1. FeCuGe (P4/nmm, no. 129): r2SCAN mean net atomic charge of Fe from Bader analysis 0.24 e, mean net atomic charge of Cu from Bader analysis -0.04 e, mean net atomic charge of Ge from Bader analysis -0.20 e
2. Y2Co2Ga (Cmmm, no. 65): r2SCAN mean net atomic charge of Y from Bader analysis 1.57 e, mean net atomic charge of Co from Bader analysis -0.99 e, mean net atomic charge of Ga from Bader analysis -1.17 e
3. SrPd4In6 (P-6m2): r2SCAN mean net atomic charge of Sr from Bader analysis 1.41 e, mean net atomic charge of Pd from Bader analysis -0.84 e, mean net atomic charge of In from Bader analysis 0.33 e
4. BaMgAlSi2 (I-4m2, no. 119): r2SCAN mean net atomic charge of Ba from Bader analysis 1.16 e, mean net atomic charge of Mg from Bader analysis 1.55 e, mean net atomic charge of Al from Bader analysis 1.16 e, mean net atomic charge of Si from Bader analysis -1.93 e
5. dolerophanite (Cu2O(SO4)): r2SCAN mean net atomic charge of Cu from Bader analysis 1.27 e, mean net atomic charge of S from Bader analysis 4.07 e, mean net atomic charge of O from Bader analysis -1.32 e
6. Cu2SeS (P-4m2, no. 115): r2SCAN mean net atomic charge of Cu from Bader analysis 0.57 e, mean net atomic charge of Se from Bader analysis -0.45 e, mean net atomic charge of S from Bader analysis -0.70 e
7. Ca3Pt7Au2 (R-3m): r2SCAN mean net atomic charge of Ca from Bader analysis 1.46 e, mean net atomic charge of Pt from Bader analysis -0.54 e, mean net atomic charge of Au from Bader analysis -0.32 e
8. Ba2SrIr (Immm, no. 71): r²SCAN+rVV10 mean net atomic charge of Ba from Bader analysis 0.85 e, mean net atomic charge of Sr from Bader analysis 0.54 e, mean net atomic charge of Ir from Bader analysis -2.25 e
9. YSc2Se4 (Cmcm): r2SCAN mean net atomic charge of Y from Bader analysis 1.94 e, mean net atomic charge of Sc from Bader analysis 1.72 e, mean net atomic charge of Se from Bader analysis -1.34 e
10. K3Sc2UTe6 (C2/m, no. 12): r²SCAN+rVV10 mean net atomic charge of K from Bader analysis 0.79 e, mean net atomic charge of Sc from Bader analysis 1.72 e, mean net atomic charge of U from Bader analysis 1.72 e, mean net atomic charge of Te from Bader analysis -1.25 e
11. C16H16N2O5Zn (P-1, no. 2): r²SCAN+rVV10 mean net atomic charge of N from Bader analysis -1.36 e, mean net atomic charge of H from Bader analysis 0.15 e, mean net atomic charge of Zn from Bader analysis 1.32 e, mean net atomic charge of C from Bader analysis 0.33 e, mean net atomic charge of O from Bader analysis -1.26 e
12. La3Cu4Zn4 (Immm, no. 71): r2SCAN mean net atomic charge of La from Bader analysis 1.34 e, mean net atomic charge of Cu from Bader analysis -0.72 e, mean net atomic charge of Zn from Bader analysis -0.29 e
13. Sr2In (Pnma): r2SCAN mean net atomic charge of Sr from Bader analysis 1.20 e, mean net atomic charge of In from Bader analysis -2.40 e
14. Sr2AlRhO6 (Fm-3m, no. 225): r2SCAN mean net atomic charge of Sr from Bader analysis 1.63 e, mean net atomic charge of Al from Bader analysis 2.60 e, mean net atomic charge of Rh from Bader analysis 1.81 e, mean net atomic charge of O from Bader analysis -1.28 e
15. Na3Y3(BO3)4 (P63mc): r2SCAN mean net atomic charge of Na from Bader analysis 0.89 e, mean net atomic charge of Y from Bader analysis 2.28 e, mean net atomic charge of B from Bader analysis 2.41 e, mean net atomic charge of O from Bader analysis -1.60 e
16. Mg3ZrIr4 (Im-3m, no. 229): r2SCAN mean net atomic charge of Mg from Bader analysis 1.62 e, mean net atomic charge of Zr from Bader analysis 1.74 e, mean net atomic charge of Ir from Bader analysis -1.65 e
17. Ca2MnPt3Si4 (P-4m2, no. 115): r2SCAN mean net atomic charge of Ca from Bader analysis 1.42 e, mean net atomic charge of Mn from Bader analysis 0.54 e, mean net atomic charge of Pt from Bader analysis -1.92 e, mean net atomic charge of Si from Bader analysis 0.60 e
18. CaAg2 (Imma, no. 74): r2SCAN mean net atomic charge of Ca from Bader analysis 1.40 e, mean net atomic charge of Ag from Bader analysis -0.70 e
19. La2Zn4AlSi3 (P-4m2, no. 115): r2SCAN mean net atomic charge of La from Bader analysis 1.46 e, mean net atomic charge of Zn from Bader analysis -0.31 e, mean net atomic charge of Al from Bader analysis 0.75 e, mean net atomic charge of Si from Bader analysis -0.81 e
20. TiV (P2_1/m, no. 11): r2SCAN mean net atomic charge of Ti from Bader analysis 0.46 e, mean net atomic charge of V from Bader analysis -0.46 e
21. EuSi2 (I4_1/amd, no. 141): r2SCAN mean net atomic charge of Eu from Bader analysis 1.28 e, mean net atomic charge of Si from Bader analysis -0.64 e
22. Ba2MgAu3Sn4 (P-4m2): r2SCAN mean net atomic charge of Ba from Bader analysis 1.30 e, mean net atomic charge of Mg from Bader analysis 1.47 e, mean net atomic charge of Au from Bader analysis -1.08 e, mean net atomic charge of Sn from Bader analysis -0.21 e
23. C4H16Cd2O15S (C2/c, no. 15): r²SCAN+rVV10 mean net atomic charge of Cd from Bader analysis 1.44 e, mean net atomic charge of H from Bader analysis 0.50 e, mean net atomic charge of C from Bader analysis 1.10 e, mean net atomic charge of O from Bader analysis -1.29 e, mean net atomic charge of S from Bader analysis 4.08 e
24. CsFeCl4 (Pnma, no. 62): r²SCAN+U+rVV10 mean net atomic charge of Cs from Bader analysis 0.90 e, mean net atomic charge of Fe from Bader analysis 1.61 e, mean net atomic charge of Cl from Bader analysis -0.63 e